Relaxed structures from a DFT study of Sn on Zn's site at the threading edge (a-type) dislocation in ZnO (P63mc)

They can include metastable forms and reference structures, such as a clean host or a free molecule. Learned potentials proposed many of the starting structures, and made any amorphous part.

The defect in the dipole's cell (O340SnZn339, charge +2), relaxed in r2SCAN:
680
Lattice="27.3351 0 0 1.646 28.0585 -0.0001 0 0 10.4225" pbc="T T T"
Zn 19.641 0.203 0.011
Zn 23.028 0.245 0.008
Zn 16.258 0.293 0.009
Zn 12.818 0.483 0
Zn 13.834 17.534 -0.001
Zn 15.495 20.334 0.033
Zn 27.113 20.33 0.03
Zn 2.882 20.474 0.007
Zn 12.407 20.473 0.01
Zn 28.345 23.133 0.025
Zn 14.261 23.159 0.027
Zn 4.33 23.255 0.004
Zn 10.966 23.269 0.005
Zn 22.995 25.549 0.04
Zn 19.582 25.568 0.041
Zn 26.472 25.743 0.024
Zn 16.115 25.795 0.025
Zn 2.563 25.879 0.008
Zn 12.717 25.937 0.009
Zn 19.812 16.929 0.054
Zn 22.804 16.927 0.051
Zn 18.479 20.111 0.103
Zn 24.128 20.106 0.104
Zn 21.292 22.869 0.147
Zn 17.39 23.118 0.178
Zn 25.189 23.089 0.173
O 21.306 19.86 1.571
O 21.327 8.435 1.947
O 18.146 8.484 1.947
O 24.51 8.491 1.945
O 15.012 8.63 1.945
O 27.649 8.65 1.941
O 11.967 8.844 1.936
O 3.35 8.887 1.929
O 9.12 9.22 1.921
O 6.184 9.272 1.91
O 19.769 11.299 1.943
O 22.869 11.301 1.943
O 16.702 11.449 1.943
O 25.938 11.457 1.941
O 1.611 11.705 1.935
O 13.691 11.679 1.939
O 4.562 12.005 1.923
O 10.742 11.965 1.928
O 7.667 12.12 1.929
O 21.313 14.123 1.933
O 18.278 14.259 1.943
O 24.35 14.258 1.941
O 15.287 14.519 1.949
O 27.34 14.532 1.946
O 3.001 14.78 1.94
O 12.295 14.754 1.943
O 6.09 14.924 1.94
O 9.227 14.914 1.941
O 16.871 17.358 1.949
O 25.746 17.357 1.947
O 16.261 0.242 2
O 19.642 0.161 2
O 23.026 0.192 1.998
O 26.463 0.336 1.987
O 12.836 0.435 1.991
O 2.581 0.522 1.981
O 9.409 0.632 1.988
O 6.012 0.663 1.984
O 17.966 2.911 1.978
O 21.332 2.882 1.977
O 24.716 2.94 1.973
O 14.582 3.026 1.976
O 0.81 3.085 1.97
O 11.152 3.236 1.978
O 4.266 3.296 1.974
O 7.708 3.457 1.989
O 19.67 5.63 1.961
O 23 5.636 1.959
O 16.339 5.702 1.96
O 26.353 5.722 1.956
O 2.418 5.896 1.955
O 12.975 5.854 1.96
O 9.535 6.138 1.97
O 5.884 6.208 1.97
O 22.796 17.047 1.985
O 19.82 17.054 1.988
O 1.422 17.576 1.961
O 13.864 17.564 1.963
O 4.511 17.72 1.953
O 10.792 17.711 1.955
O 7.655 17.765 1.952
O 18.568 20.212 2.029
O 24.037 20.203 2.029
O 15.559 20.359 1.99
O 27.048 20.352 1.987
O 2.851 20.482 1.971
O 6.047 20.55 1.964
O 12.439 20.484 1.974
O 9.256 20.551 1.965
O 17.745 22.94 2.05
O 24.844 22.917 2.048
O 14.349 23.132 2.005
O 28.261 23.101 2.003
O 4.307 23.236 1.983
O 7.654 23.287 1.977
O 10.991 23.253 1.985
O 19.596 25.511 2.031
O 22.982 25.492 2.029
O 16.165 25.707 2.01
O 26.425 25.651 2.006
O 2.542 25.837 1.992
O 12.739 25.903 1.996
O 5.961 25.971 1.983
O 9.348 25.994 1.985
O 21.292 22.724 2.108
Zn 16.246 2.144 2.601
Zn 19.642 2.061 2.602
Zn 23.039 2.092 2.6
Zn 26.467 2.23 2.595
Zn 12.817 2.335 2.596
Zn 2.586 2.414 2.591
Zn 9.382 2.534 2.594
Zn 6.02 2.562 2.592
Zn 17.987 4.794 2.589
Zn 21.337 4.766 2.589
Zn 24.697 4.823 2.586
Zn 14.622 4.91 2.585
Zn 0.756 4.965 2.582
Zn 11.201 5.117 2.586
Zn 4.206 5.174 2.585
Zn 7.702 5.367 2.589
Zn 19.722 7.498 2.586
Zn 22.936 7.504 2.585
Zn 16.533 7.563 2.585
Zn 26.131 7.58 2.582
Zn 1.921 7.715 2.577
Zn 13.411 7.685 2.581
Zn 4.925 7.911 2.575
Zn 10.389 7.867 2.579
Zn 18.185 10.335 2.585
Zn 21.32 10.287 2.585
Zn 24.457 10.342 2.583
Zn 15.111 10.483 2.581
Zn 27.535 10.501 2.578
Zn 3.205 10.733 2.567
Zn 12.102 10.694 2.571
Zn 6.145 11.095 2.58
Zn 9.159 11.052 2.585
Zn 19.751 13.135 2.586
Zn 22.877 13.137 2.585
Zn 16.685 13.291 2.583
Zn 25.947 13.299 2.581
Zn 13.693 13.529 2.578
Zn 1.605 13.554 2.576
Zn 4.595 13.839 2.581
Zn 10.704 13.802 2.583
Zn 7.655 13.952 2.587
Zn 21.307 15.931 2.594
Zn 18.219 16.086 2.59
Zn 24.4 16.084 2.588
Zn 15.275 16.365 2.594
Zn 27.347 16.376 2.592
Zn 3.024 16.622 2.591
Zn 12.267 16.597 2.593
Zn 6.099 16.767 2.591
Zn 9.203 16.757 2.592
Zn 19.919 18.9 2.568
Zn 22.689 18.89 2.566
Zn 16.974 19.183 2.634
Zn 25.634 19.18 2.632
Zn 1.342 19.422 2.607
Zn 13.939 19.41 2.61
Zn 4.475 19.571 2.596
Zn 7.651 19.618 2.594
Zn 10.82 19.562 2.598
Zn 19.44 21.931 2.613
Zn 23.144 21.916 2.611
Zn 2.664 22.336 2.607
Zn 12.625 22.337 2.61
Zn 5.996 22.412 2.597
Zn 9.309 22.413 2.599
Zn 14.391 25.015 2.623
Zn 28.208 24.981 2.62
Zn 4.29 25.113 2.604
Zn 11.014 25.128 2.608
Zn 7.659 25.161 2.602
Zn 19.579 27.433 2.623
Zn 22.986 27.412 2.622
Zn 16.143 27.614 2.618
Zn 26.43 27.554 2.617
Zn 2.549 27.727 2.603
Zn 12.718 27.798 2.605
Zn 5.975 27.858 2.598
Zn 9.346 27.879 2.601
Zn 15.961 22.167 2.665
Zn 26.636 22.159 2.662
Zn 21.285 24.66 2.671
Zn 17.828 24.843 2.671
Zn 24.747 24.816 2.668
Zn 7.634 8.379 2.756
O 26.124 7.585 4.546
O 1.912 7.715 4.538
O 13.415 7.683 4.544
O 4.904 7.907 4.528
O 10.396 7.862 4.536
O 18.18 10.336 4.547
O 21.318 10.291 4.547
O 24.459 10.344 4.546
O 15.103 10.476 4.545
O 27.539 10.495 4.542
O 3.21 10.735 4.533
O 12.093 10.691 4.539
O 6.164 11.047 4.527
O 9.135 10.995 4.534
O 19.747 13.137 4.546
O 22.879 13.139 4.545
O 16.672 13.285 4.547
O 25.959 13.294 4.544
O 13.681 13.523 4.548
O 1.615 13.551 4.544
O 4.61 13.822 4.539
O 10.687 13.782 4.543
O 7.654 13.929 4.54
O 21.306 15.932 4.542
O 18.21 16.077 4.547
O 24.408 16.076 4.545
O 19.908 18.875 4.547
O 22.7 18.865 4.545
O 16.25 2.148 4.589
O 19.643 2.063 4.59
O 23.035 2.098 4.587
O 26.461 2.244 4.581
O 12.822 2.342 4.586
O 2.583 2.429 4.58
O 9.389 2.529 4.588
O 6.016 2.558 4.586
O 17.991 4.802 4.569
O 21.335 4.775 4.569
O 24.691 4.836 4.566
O 14.628 4.918 4.569
O 0.75 4.979 4.564
O 11.203 5.127 4.574
O 4.21 5.189 4.572
O 7.71 5.323 4.59
O 19.722 7.504 4.553
O 22.932 7.511 4.551
O 16.536 7.564 4.55
O 7.62 8.055 4.59
O 15.275 16.363 4.564
O 27.347 16.377 4.562
O 3.027 16.616 4.556
O 12.263 16.589 4.559
O 9.2 16.746 4.554
O 6.101 16.758 4.553
O 17.004 19.191 4.595
O 25.604 19.19 4.593
O 1.322 19.422 4.579
O 13.959 19.409 4.582
O 4.467 19.568 4.569
O 7.651 19.615 4.566
O 10.827 19.557 4.57
O 19.44 21.935 4.636
O 23.143 21.922 4.635
O 26.588 22.179 4.647
O 2.646 22.34 4.596
O 12.643 22.338 4.598
O 5.991 22.416 4.582
O 9.315 22.415 4.583
O 14.405 25.016 4.612
O 28.194 24.989 4.609
O 4.281 25.122 4.592
O 11.022 25.134 4.594
O 7.659 25.168 4.587
O 19.581 27.42 4.617
O 22.984 27.4 4.616
O 16.151 27.61 4.609
O 26.422 27.557 4.606
O 2.542 27.741 4.592
O 12.726 27.801 4.596
O 5.971 27.867 4.587
O 9.348 27.884 4.59
O 16.01 22.186 4.65
O 21.285 24.621 4.664
O 17.831 24.811 4.656
O 24.743 24.789 4.653
Zn 9.494 6.166 5.141
Zn 5.942 6.263 5.13
Zn 19.797 16.991 5.139
Zn 22.819 16.985 5.14
Zn 19.641 0.199 5.224
Zn 23.028 0.231 5.218
Zn 16.258 0.278 5.219
Zn 26.472 0.375 5.208
Zn 12.826 0.468 5.21
Zn 2.588 0.554 5.202
Zn 9.403 0.649 5.203
Zn 6.011 0.679 5.2
Zn 17.965 2.94 5.201
Zn 21.333 2.913 5.201
Zn 24.72 2.971 5.195
Zn 0.817 3.116 5.188
Zn 14.577 3.054 5.195
Zn 4.274 3.327 5.184
Zn 11.144 3.262 5.189
Zn 7.706 3.444 5.189
Zn 19.669 5.643 5.185
Zn 23.003 5.65 5.183
Zn 16.332 5.712 5.179
Zn 26.362 5.733 5.172
Zn 2.441 5.907 5.153
Zn 12.956 5.863 5.163
Zn 21.326 8.431 5.185
Zn 18.144 8.477 5.184
Zn 24.512 8.484 5.182
Zn 15.01 8.617 5.181
Zn 27.648 8.636 5.177
Zn 11.972 8.834 5.176
Zn 3.337 8.881 5.172
Zn 6.187 9.232 5.181
Zn 9.095 9.169 5.191
Zn 19.762 11.28 5.189
Zn 22.874 11.282 5.188
Zn 16.687 11.427 5.186
Zn 25.95 11.436 5.184
Zn 1.619 11.689 5.178
Zn 13.678 11.66 5.181
Zn 10.722 11.937 5.179
Zn 4.577 11.981 5.176
Zn 7.665 12.099 5.186
Zn 21.312 14.088 5.204
Zn 18.257 14.221 5.193
Zn 24.37 14.22 5.191
Zn 15.262 14.493 5.187
Zn 27.363 14.508 5.186
Zn 12.272 14.732 5.19
Zn 3.022 14.76 5.187
Zn 6.097 14.91 5.19
Zn 9.217 14.898 5.191
Zn 16.847 17.325 5.22
Zn 25.768 17.326 5.219
Zn 13.84 17.544 5.206
Zn 1.445 17.559 5.205
Zn 4.523 17.709 5.201
Zn 10.777 17.699 5.203
Zn 7.654 17.757 5.2
Zn 18.573 20.19 5.167
Zn 24.031 20.182 5.165
Zn 15.541 20.344 5.235
Zn 27.067 20.341 5.234
Zn 2.862 20.479 5.214
Zn 12.427 20.478 5.216
Zn 6.05 20.55 5.206
Zn 9.252 20.55 5.208
Zn 21.292 22.712 5.209
Zn 28.279 23.126 5.238
Zn 14.331 23.152 5.24
Zn 4.314 23.252 5.213
Zn 7.653 23.299 5.208
Zn 10.985 23.265 5.215
Zn 16.144 25.742 5.245
Zn 26.445 25.691 5.244
Zn 2.554 25.869 5.218
Zn 12.727 25.927 5.219
Zn 5.965 25.992 5.208
Zn 9.344 26.011 5.209
Zn 17.763 22.948 5.279
Zn 24.827 22.928 5.277
Zn 19.595 25.549 5.257
Zn 22.982 25.531 5.257
Zn 21.307 19.585 5.643
O 11.967 8.843 7.147
O 3.35 8.886 7.14
O 9.12 9.22 7.132
O 6.184 9.272 7.121
O 1.612 11.704 7.147
O 4.563 12.005 7.133
O 10.742 11.965 7.139
O 7.667 12.12 7.139
O 22.804 16.949 7.1
O 19.813 16.955 7.1
O 18.57 20.165 7.142
O 24.035 20.157 7.139
O 16.266 0.241 7.21
O 19.642 0.16 7.213
O 23.021 0.191 7.208
O 26.462 0.335 7.198
O 12.837 0.435 7.202
O 2.582 0.523 7.192
O 9.408 0.632 7.199
O 6.012 0.663 7.195
O 17.967 2.91 7.188
O 21.331 2.882 7.187
O 24.715 2.939 7.184
O 14.582 3.025 7.187
O 0.811 3.084 7.181
O 11.152 3.236 7.188
O 4.266 3.296 7.185
O 7.708 3.457 7.2
O 19.67 5.627 7.171
O 23 5.633 7.17
O 16.338 5.699 7.171
O 26.353 5.719 7.167
O 2.418 5.895 7.165
O 12.974 5.852 7.17
O 9.535 6.138 7.181
O 5.885 6.208 7.181
O 21.327 8.427 7.158
O 18.145 8.477 7.157
O 24.512 8.484 7.156
O 15.01 8.626 7.155
O 27.651 8.645 7.151
O 19.767 11.283 7.151
O 22.871 11.284 7.151
O 16.697 11.437 7.153
O 25.942 11.445 7.151
O 13.69 11.678 7.15
O 21.313 14.094 7.156
O 18.268 14.225 7.152
O 24.36 14.224 7.15
O 15.285 14.516 7.158
O 27.342 14.529 7.155
O 3.002 14.781 7.15
O 12.294 14.755 7.154
O 6.091 14.924 7.15
O 9.226 14.914 7.151
O 25.735 17.35 7.187
O 16.882 17.351 7.19
O 1.422 17.576 7.169
O 13.865 17.565 7.172
O 4.512 17.719 7.164
O 10.791 17.71 7.166
O 7.655 17.764 7.163
O 15.537 20.367 7.197
O 27.071 20.361 7.194
O 2.859 20.481 7.179
O 12.43 20.483 7.181
O 6.049 20.55 7.173
O 9.253 20.551 7.174
O 21.294 22.684 7.213
O 14.349 23.135 7.22
O 28.262 23.105 7.217
O 4.308 23.237 7.192
O 7.654 23.288 7.187
O 10.99 23.254 7.194
O 26.423 25.645 7.233
O 16.167 25.7 7.236
O 2.543 25.838 7.204
O 12.738 25.904 7.208
O 5.961 25.971 7.195
O 9.348 25.994 7.196
O 17.804 22.896 7.283
O 24.789 22.876 7.279
O 19.601 25.505 7.252
O 22.978 25.487 7.251
O 21.306 19.828 7.547
Zn 23.095 21.837 7.748
Zn 16.247 2.142 7.809
Zn 19.642 2.058 7.812
Zn 23.037 2.09 7.809
Zn 26.467 2.229 7.804
Zn 12.817 2.334 7.805
Zn 2.586 2.414 7.801
Zn 9.382 2.534 7.804
Zn 6.02 2.562 7.803
Zn 17.987 4.793 7.799
Zn 21.336 4.764 7.799
Zn 24.697 4.821 7.796
Zn 14.622 4.908 7.796
Zn 0.757 4.963 7.792
Zn 11.2 5.116 7.796
Zn 4.207 5.174 7.796
Zn 7.702 5.367 7.799
Zn 19.721 7.494 7.797
Zn 22.937 7.5 7.796
Zn 16.531 7.559 7.796
Zn 26.133 7.577 7.793
Zn 1.923 7.713 7.788
Zn 13.409 7.683 7.792
Zn 4.925 7.911 7.785
Zn 10.389 7.867 7.79
Zn 18.181 10.327 7.796
Zn 21.32 10.278 7.796
Zn 24.461 10.334 7.794
Zn 15.105 10.476 7.792
Zn 27.54 10.494 7.79
Zn 3.207 10.732 7.778
Zn 12.101 10.694 7.782
Zn 6.145 11.095 7.791
Zn 9.158 11.051 7.796
Zn 19.746 13.114 7.797
Zn 22.882 13.116 7.797
Zn 16.671 13.275 7.794
Zn 25.962 13.283 7.793
Zn 13.69 13.528 7.788
Zn 1.608 13.553 7.785
Zn 4.596 13.839 7.792
Zn 10.703 13.803 7.793
Zn 7.655 13.951 7.798
Zn 21.307 15.909 7.799
Zn 18.213 16.04 7.802
Zn 24.406 16.038 7.801
Zn 15.27 16.361 7.802
Zn 27.353 16.373 7.8
Zn 3.024 16.622 7.8
Zn 12.267 16.598 7.802
Zn 6.099 16.766 7.802
Zn 9.203 16.756 7.803
Zn 19.67 18.709 7.772
Zn 22.937 18.703 7.773
Zn 16.952 19.208 7.807
Zn 25.654 19.206 7.806
Zn 1.353 19.423 7.815
Zn 13.928 19.412 7.818
Zn 4.48 19.571 7.806
Zn 7.651 19.617 7.805
Zn 10.815 19.562 7.808
Zn 19.495 21.848 7.751
Zn 15.996 22.188 7.799
Zn 26.603 22.179 7.795
Zn 2.662 22.335 7.805
Zn 12.627 22.336 7.808
Zn 5.996 22.412 7.805
Zn 9.31 22.413 7.806
Zn 21.285 24.6 7.814
Zn 17.832 24.8 7.834
Zn 24.744 24.776 7.834
Zn 14.39 25.015 7.83
Zn 28.21 24.982 7.828
Zn 4.29 25.112 7.813
Zn 11.014 25.128 7.817
Zn 7.659 25.16 7.811
Zn 19.581 27.423 7.83
Zn 22.985 27.402 7.829
Zn 16.147 27.611 7.815
Zn 26.426 27.552 7.814
Zn 2.549 27.728 7.811
Zn 12.718 27.799 7.814
Zn 5.975 27.859 7.808
Zn 9.346 27.879 7.812
Zn 7.634 8.379 7.967
O 1.913 7.716 9.75
O 4.904 7.907 9.739
O 10.395 7.863 9.747
O 3.211 10.734 9.744
O 12.092 10.69 9.749
O 6.164 11.046 9.737
O 9.135 10.994 9.745
O 4.612 13.819 9.75
O 19.784 18.757 9.745
O 22.823 18.756 9.745
O 19.643 2.066 9.801
O 23.034 2.108 9.797
O 16.251 2.157 9.799
O 26.463 2.254 9.791
O 2.584 2.432 9.791
O 12.82 2.351 9.796
O 9.388 2.531 9.799
O 6.016 2.559 9.797
O 17.991 4.805 9.78
O 21.335 4.779 9.78
O 24.692 4.84 9.777
O 14.627 4.922 9.78
O 0.752 4.983 9.775
O 11.202 5.13 9.784
O 4.21 5.19 9.783
O 7.71 5.323 9.801
O 19.722 7.506 9.764
O 22.932 7.512 9.763
O 16.535 7.565 9.761
O 26.125 7.586 9.758
O 13.414 7.684 9.755
O 7.62 8.054 9.802
O 18.178 10.335 9.759
O 21.318 10.291 9.76
O 24.46 10.343 9.758
O 15.101 10.475 9.757
O 27.54 10.495 9.754
O 19.739 13.131 9.758
O 22.885 13.134 9.758
O 16.667 13.283 9.759
O 25.962 13.293 9.757
O 1.617 13.548 9.755
O 13.678 13.521 9.758
O 10.685 13.779 9.754
O 7.653 13.926 9.751
O 21.306 15.929 9.755
O 18.229 16.077 9.763
O 24.389 16.077 9.761
O 15.268 16.357 9.771
O 27.353 16.37 9.769
O 3.032 16.61 9.766
O 12.258 16.584 9.769
O 9.198 16.743 9.765
O 6.103 16.754 9.764
O 16.966 19.202 9.785
O 25.642 19.201 9.783
O 1.349 19.41 9.789
O 13.932 19.398 9.792
O 4.479 19.562 9.779
O 7.651 19.611 9.777
O 10.816 19.552 9.781
O 19.84 21.55 9.796
O 22.763 21.553 9.798
O 15.927 22.169 9.815
O 26.669 22.162 9.812
O 2.677 22.331 9.799
O 12.61 22.33 9.801
O 5.997 22.414 9.791
O 9.307 22.413 9.792
O 21.284 24.644 9.843
O 17.821 24.819 9.846
O 24.753 24.791 9.845
O 14.398 25.019 9.827
O 28.201 24.992 9.824
O 4.284 25.123 9.803
O 11.018 25.135 9.805
O 7.659 25.17 9.798
O 19.577 27.428 9.828
O 22.988 27.409 9.827
O 16.148 27.638 9.811
O 26.424 27.584 9.808
O 2.543 27.746 9.802
O 12.724 27.806 9.806
O 5.971 27.869 9.798
O 9.347 27.887 9.8
Sn 21.304 20.059 9.989
Zn 5.942 6.263 10.341
Zn 26.48 0.39 10.421
Zn 2.59 0.558 10.413
Zn 6.01 0.681 10.412
Zn 9.4 0.652 10.415
Zn 17.966 2.945 10.412
Zn 21.332 2.917 10.412
Zn 24.72 2.976 10.406
Zn 0.82 3.121 10.4
Zn 14.576 3.059 10.406
Zn 4.274 3.328 10.396
Zn 11.141 3.267 10.4
Zn 7.705 3.446 10.401
Zn 19.669 5.646 10.397
Zn 16.332 5.713 10.391
Zn 23.003 5.651 10.394
Zn 26.363 5.734 10.384
Zn 2.443 5.909 10.365
Zn 12.955 5.864 10.374
Zn 9.493 6.168 10.352
Zn 21.327 8.43 10.397
Zn 18.143 8.476 10.397
Zn 24.513 8.483 10.394
Zn 15.009 8.617 10.393
Zn 27.649 8.636 10.39
Zn 11.971 8.834 10.388
Zn 3.338 8.881 10.384
Zn 6.188 9.231 10.393
Zn 9.095 9.169 10.402
Zn 19.76 11.274 10.404
Zn 22.876 11.276 10.403
Zn 16.685 11.425 10.399
Zn 25.951 11.434 10.398
Zn 1.621 11.688 10.39
Zn 13.677 11.659 10.392
Zn 10.722 11.935 10.391
Zn 4.578 11.979 10.388
Zn 7.665 12.097 10.398
Zn 21.312 14.071 10.403
Zn 18.25 14.215 10.407
Zn 24.376 14.216 10.406
Zn 15.257 14.49 10.402
Zn 27.367 14.504 10.401
Zn 12.268 14.728 10.402
Zn 3.025 14.756 10.399
Zn 6.098 14.907 10.402
Zn 9.215 14.896 10.403
Zn 16.843 17.317 10.407
Zn 25.772 17.318 10.405
Zn 1.451 17.548 10.42
Zn 4.526 17.704 10.413
Zn 10.774 17.694 10.415
Zn 7.653 17.754 10.411
Zn 6.054 20.55 10.419
Zn 9.246 20.55 10.42
Zn 7.652 23.302 10.42
Zn 5.966 25.996 10.419
Zn 9.342 26.015 10.421
